* β-Si₃N₄, point defect Bi_Si, Q = 0, S = 1/2, point group ~Cs: r2SCAN on HSE06 geometries (remark: this charge is never the stable one) integrated spin density summed over all Bi sites 0.21 electrons, integrated spin density summed over all N sites 0.75 electrons, integrated spin density summed over all Si sites 0.04 electrons
* amorphous Ga-Zn oxide (Ga:Zn = 2:1), Ga atom (neighbours O at 1.85, 1.86, 1.90 and 1.92 Å; nearest metal Ga at 2.87 Å; 1.82 Å from the defect) at an O vacancy (charge +2; the missing O was bonded to 2 Ga and 1 Zn; nearest metals Ga at 1.8 Å, Zn at 2.3 Å, Ga at 2.4 Å, Ga at 3.1 Å and Ga at 3.1 Å): HSE06 on r2SCAN geometries (remark: such values missed their lab check; a learned potential made the glass) C_Q (e²qQ/h) of ⁷¹Ga 34.6 MHz, asymmetry parameter η of the electric field gradient tensor 0.14